(111)-oriented Cr5AlSe8 surface (F-43m), terminated by half a layer of Cr, with Al beneath, from the bulk band edges by r2SCAN → electron affinity χ 4.53 eV
ZnSiSb2 (I-42d), (001) surface, ending in half a plane of Sb over ZnSi, from the bulk band edges by r²SCAN+rVV10 → electron affinity χ 4.00 eV